Calculated properties

With r2SCAN, we obtain for trigonal ordered Ta0.75Nb0.25Cr2 (space group #156) a near-Fermi-level density of states (DOS, window half-width ≈ 0.4 eV) of 0.868 states/eV per atom and a TaCr2–NbCr2 mixing energy (P63/mmc endmembers as reference) of 0.163 meV per atom.

With rVV10, we obtain for rhombohedral GeSc2Se2Te2 (space group #160) a near-Fermi-level density of states (DOS, window half-width ≈ 0.4 eV) of 0.233 states/eV per atom.

With PBE, we obtain for Pb_Sb in sudburyite (PdSb) (1 out of 16) a near-Fermi-level density of states (DOS, window half-width ≈ 0.4 eV) of 0.434 states/eV per atom.

Calculations on neutral H_i in monoclinic Sr3Mg3N4 (space group #10) (30-atom simulation cell) with r2SCAN yield a near-Fermi-level density of states (DOS, window half-width ≈ 0.4 eV) of 0.086 states/eV per atom.

With r²SCAN+rVV10, we obtain for a neutral Li interstitial in FeCr2O4 (space group Fd-3m) (28-atom cell) a near-Fermi-level density of states (DOS, window half-width ≈ 0.4 eV) of 0.178 states/eV per atom, a spin polarization near E_F of 94.10 %, a total magnetization of the cell of 9 μB and a largest local magnetic moment (spin contribution) of 3.150 μB.

Calculations on orthorhombic YCoNi3B (space group #21) with TPSS (remark: doubtful) yield a near-Fermi-level density of states (DOS, window half-width ≈ 0.4 eV) of 0.748 states/eV per atom.

Calculations on Se substituting for Bi in In2BiF (space group P4/nmm) (25% Se) with PBE+D3(BJ) (remark: doubtful) yield a near-Fermi-level density of states (DOS, window half-width ≈ 0.4 eV) of 0.270 states/eV per atom.

With r2SCAN, we obtain for Ta substituting for Hf in HfFe2 (space group Fd-3m) (1 in 8) a near-Fermi-level density of states (DOS, window half-width ≈ 0.4 eV) of 0.504 states/eV per atom, a spin polarization near E_F of -0.33 %, a total magnetization of the cell of 29.27 μB and a largest local magnetic moment (spin contribution) of 2.433 μB.

With PBEsol, we obtain for neutral Vac_Li in cubic LiMgPtSn (space group #216) (32-atom simulation cell) a near-Fermi-level density of states (DOS, window half-width ≈ 0.4 eV) of 0.274 states/eV per atom.

With rev-vdW-DF2, we obtain for Br substituting for Te (next to 3 Mo) in ZrMoTe4 (space group P-6m2) (6.25% Br) a near-Fermi-level density of states (DOS, window half-width ≈ 0.4 eV) of 0.531 states/eV per atom.

With PBE, we obtain for Pt3Ni5Si8 (space group Pm) a near-Fermi-level density of states (DOS, window half-width ≈ 0.4 eV) of 0.309 states/eV per atom.

With vdW-DF2, we obtain for N_S (site 4 of 4) in hexagonal TaW2MoS8 (space group #187) (1 out of 24) a near-Fermi-level density of states (DOS, window half-width ≈ 0.4 eV) of 0.189 states/eV per atom.

With revPBE, we obtain for trigonal ordered Ta0.5Nb0.5C (space group #156) a near-Fermi-level density of states (DOS, window half-width ≈ 0.4 eV) of 0.761 states/eV per atom.

Calculations on neutral Vac_Sr in tetragonal SrAl4 (space group #139) (25-atom simulation cell) with LAK yield a near-Fermi-level density of states (DOS, window half-width ≈ 0.4 eV) of 0.242 states/eV per atom.

With LDA, we obtain for Ca_La in rhombohedral La2NP (space group #166) (1 out of 14) a near-Fermi-level density of states (DOS, window half-width ≈ 0.4 eV) of 0.246 states/eV per atom.

Calculations on a neutral Te-on-Se antisite (site 3 of 3) in TaMoSe3Te (space group P3m1) (24-atom cell) with rev-vdW-DF2 (remark: doubtful) yield a near-Fermi-level density of states (DOS, window half-width ≈ 0.4 eV) of 0.433 states/eV per atom.

Calculations on Ge_Si in γ-Fe2SiO4 (space group #227) (1 out of 4) with PBE yield a near-Fermi-level density of states (DOS, window half-width ≈ 0.4 eV) of 0.444 states/eV per atom, a spin polarization near E_F of -99.85 %, a total magnetization of the cell of 32 μB and a largest local magnetic moment (spin contribution) of 3.590 μB.

Calculations on neutral Au_Sb in aurostibite (AuSb2) (24-atom simulation cell) with RPBE yield a near-Fermi-level density of states (DOS, window half-width ≈ 0.4 eV) of 0.442 states/eV per atom.

Calculations on neutral Vac_Te in rhombohedral ordered In0.5Ga0.5Te (space group #166) (28-atom simulation cell) with MS2 (remark: doubtful) yield a near-Fermi-level density of states (DOS, window half-width ≈ 0.4 eV) of 0.412 states/eV per atom.

With PBEsol, we obtain for BaMn2As2 (space group I4/mmm) (remark: doubtful: the average over energy may be far from the value at the Fermi level itself, and can even change the other way) a near-Fermi-level density of states (DOS, window half-width ≈ 0.4 eV) of 0.404 states/eV per atom.

Calculations on P_N in hexagonal TaN (space group #194) (1 out of 18) with LDA yield a near-Fermi-level density of states (DOS, window half-width ≈ 0.4 eV) of 0.186 states/eV per atom.

Calculations on neutral Ag_i in hcp Ag (space group #194) (36-atom simulation cell) with SCC-DFTB (tight binding) yield a near-Fermi-level density of states (DOS, window half-width ≈ 0.4 eV) of 0.310 states/eV per atom.

Calculations on neutral Vac_W in hexagonal TaWTe4 (space group #187) (24-atom simulation cell) with PBE yield a near-Fermi-level density of states (DOS, window half-width ≈ 0.4 eV) of 0.676 states/eV per atom.

Calculations on MoP (space group P-6m2) (under -0.8% of biaxial strain in the (0001) plane) with PBE yield a near-Fermi-level density of states (DOS, window half-width ≈ 0.4 eV) of 0.392 states/eV per atom.